DFT results

With transition-state theory on rev-vdW-DF2//r²SCAN+rVV10, we obtain for tetrakis(dimethylamido)hafnium adsorbed on a full inhibitor layer of trimethoxy(propyl)silane (bound by Si(nPr)(OMe)3 + H* → SiC5H13O2* + CH4O; 2.0 per nm²) on a-TiO₂ with a surface OH coverage of 4.1 per nm² (A = 1.46 nm², P = 10 Pa) (remark: not checked against measurements; one patch of a glass that a learned potential made; with estimated vibrations) a log10(equilibrium coverage) of the molecularly adsorbed species at 250 °C, as a fraction of sites and with reactions neglected of -8.4.
Calculations on a neutral He atom interacting with a neutral Fe atom in vacuum (lowest-energy electronic solution found, vs. two non-interacting atoms) with scalar-relativistic r²SCAN (remark: not checked against measurements) yield a pair interaction energy at an interatomic distance of 1.2 Å of 4.091 eV, a pair interaction energy at an interatomic distance of 1.3 Å of 2.844 eV, a pair interaction energy at an interatomic distance of 1.4 Å of 1.908 eV, a pair interaction energy at an interatomic distance of 1.5 Å of 1.346 eV, a pair interaction energy at an interatomic distance of 1.6 Å of 1.003 eV and a pair interaction energy at an interatomic distance of 1.8 Å of 0.585 eV.
Calculations on Ga-site Zn (Zn_Ga) in monoclinic gallium oxide (tetrahedral gallium position, defect charge -1) with r2SCAN yield a shortest Zn–O distance around Zn (×3) of 1.92 Å, a stretching force constant between zinc and each of its 3 nearest oxygen atoms of 8.4 eV/Å², a distance between Zn and its 4th closest O neighbour of 1.96 Å and a bond-stretching force constant k between Zn and its 4th closest O atom of 6.1 eV/Å².
Calculations on one HF molecule in fluorine-doped silicate glass (SiOF) with 7 at% F (Si₃₆F₈O₆₈ supercell) with transition-state theory on rev-vdW-DF2 on r²SCAN+rVV10 geometries (remark: not checked against measurements; the glass is a bond-switching model; may hold only below about 10^4 Pa; uncertain by an order of magnitude or more; a real film may be far more permeable; in some cells the gas only turns or shifts at the saddle) yield a log10 of the permeation coefficient in mol/(m·s·Pa) (low-pressure limit, 25 °C, median of 5 cells) of -15.6.
Calculations on monoclinic (P21/c) ZrO2 with Ga on 12.5% of the cation sites and Nb on 12.5% of the cation sites (stress-free, one quasi-random Zr24Ga4Nb4O64 cell) with r²SCAN+rVV10 yield an ECN(O) of 3.2 and a mean interatomic distance from O to its bonded neighbors of 2.101 Å.
With r²SCAN with HSE06 band edges, we obtain for Al-site Mo (Mo_Al) in YAl₃N₄ in Cm, No. 8 (chemically ordered alloy, host site 2a with 4-fold N coordination, d_avg = 1.95 Å, in the growth limit that most favors the defect, μ_Mo = 0 eV and μ_Al = -1.93 eV vs. the elements) (remark: the host itself is unstable; the chemical potentials are unsure; not checked against measurements) a formation energy at the VBM for charge state +2 of -3.09 eV, a formation energy at the VBM for charge state +1 of -0.95 eV, a formation energy at the VBM for charge state 0 of 2.07 eV, a formation energy at the VBM for charge state -1 of 5.56 eV, a formation energy at the VBM for charge state -2 of 9.76 eV and a defect formation enthalpy with the Fermi energy at midgap of 0.62 eV.
With r²SCAN+rVV10, we obtain for a (001)-oriented ferroelectric KNbO₃ film (P4mm) sandwiched between short-circuited cobalt-terminated CoAl(001) electrodes (17 cation planes thick, ending in KO, CsCl-type CoAl strained to fit the film, abrupt single-domain model, at the interface that the polarization points toward) (remark: not checked against measurements) an interlayer spacing between the last cation layer of the film and the first electrode layer of 2.26 Å, a rumpling of the electrode's first atomic plane of 0.24 Å, a Bader charge per unit area of the electrode half nearer the interface of 1.14 e/nm², an average atoms-in-molecules (AIM) charge q(O) of the film's outermost oxygen of -1.17 e and a maximum O–cation rumpling at the film's termination (positive for O outward) of 0.21 Å.
Calculations on the reaction Si3H8(g) → SiH(SiH3)2* + H* (dissociative adsorption) at the two atoms of one dimer (bare Ge and bare Ge) on 2×1-reconstructed Si(001), otherwise H-terminated (2.36 nm² supercell) with r²SCAN+rVV10 yield a d(Si–Ge) at the TS (bond formed) of 2.91 Å, a d(H–Ge) at the TS (bond formed) of 1.69 Å, a TS bond length of the Si–H bond that is cleaved of 1.73 Å and a lower bound on the magnitude of the imaginary frequency at the transition state of 117 cm^-1.
With rev-vdW-DF2//r²SCAN+rVV10, we obtain for the reaction HfCp(OMe)3 → Hf(C5H5)(OMe)2* + OMe* (HfCp(OMe)3 = (cyclopentadienyl)trimethoxohafnium) at a full inhibitor layer of acetic acid (bound by AcOH → C2H3O2* + ½ H2; 7.6 per nm²), less one molecule per cell, on clean ruthenium (0001) surface (surface cell area 1.57 nm²) (remark: not checked against measurements; a product has no bond to the surface, and might desorb; the inhibitors move aside, over an unknown barrier) a reaction energy from the separated reactants to the adsorbed products of -0.29 eV.
Calculations on an ordered monolayer of the phosphonic acid C12H24F3O3P (R-PO(OH)2 → RPO3H* + ½ H2, R = 12,12,12-trifluorododecyl) on bare Mo(110) substrate (4.77 molecules per square nanometre, with 1 in the computational cell) with BEEF-vdW on rev-vdW-DF2 geometries (remark: not checked against measurements) yield a SAM formation energy per molecule vs the unfunctionalized surface and gas-phase precursor (negative if exothermic) of -3.06 eV and a WF of the uncoated surface of 4.79 eV.
Calculations on the surface reaction CCHCHCHC* + O* ⟶ CCHCHCC* + OH* on the Ir(211) slab with optB88-vdW//rev-vdW-DF2 (remark: not checked against measurements) yield an energy change of the surface reaction, each species adsorbed on its own of 0.36 eV.
Calculations on H⁺ fragment ion production via e⁻ + TeH(SH) → Te(SH) + H⁺ + 2e⁻ in the gas phase with PBE0-D3(BJ)//ωB97X-D3(BJ) (remark: not checked against measurements) yield a thermodynamic threshold (T = 0 K) of 16.12 eV.
With r²SCAN with half a core hole, we obtain for the O atom (of those within 4 Å) whose 1s level changes most at an O vacancy (charge +2) in amorphous In-Ga-O with In:Ga = 3:1 (remark: such values missed their lab check; a learned potential made the glass; some sites include a lasting rearrangement of the glass) a standard deviation (1σ) of the O K-edge absorption centroid shift over 16 sites of 0.27 eV, a shift of the intensity-weighted mean energy of the oxygen K-edge absorption from the same atom's defect-free value, averaged across the 5 sites where the absorber is bound to 2 In and 1 Ga of -0.10 eV, a shift of the intensity-weighted mean energy of the oxygen K-edge absorption from the same atom's defect-free value, averaged across the 4 sites where the absorber is bound to 3 In and 1 Ga of -0.18 eV and a shift of the centroid of the O K-edge absorption (relative to the same atom without the defect, mean over the 4 sites where it's bonded to 4 In) of -0.21 eV.
With r²SCAN+rVV10, we obtain for a free-standing HfO₂ slab (parent phase: antipolar orthorhombic Pbca, orientation: (001), cation layers: 6) (indexed with a = 10.0 Å, b = 5.2 Å, c = 5.0 Å, clean slab biaxially strained by +3%) (remark: not checked against measurements) a tension-positive in-plane stress of the strain-matched bulk in the direction of the 5.37 Å cell edge of 15.28 GPa, an in-plane stress σ orthogonal to the 5.37 Å cell vector (bulk reference at the same strain, + tensile, − compressive) of 13.86 GPa, a magnitude of the in-plane shear component of the bulk stress tensor at the same strain (x along the 5.37 Å cell vector) of 0.01 GPa, a surface stress along the 5.37 Å cell edge (tensile positive) of -4.31 N/m, a surface stress component perpendicular to the 5.37 Å axis (positive in tension) of -4.35 N/m and an absolute shear surface stress along the 5.37 Å lattice vector of 0.01 N/m.
With r²SCAN+rVV10, we obtain for Pt on Cd's site in zinc-blende CdTe in F-43m a Bader charge on Pt for defect charge state q = 0 of -0.29 e and a Bader charge on Pt for defect charge state q = -1 of -0.42 e.
With optB88-vdW//r²SCAN+rVV10, we obtain for pyridine adsorbed on clean copper (111) surface (surface cell area 0.88 nm²) (remark: not checked against measurements) an adsorption energy for molecular (undissociated) adsorption, negative if favorable of -0.84 eV.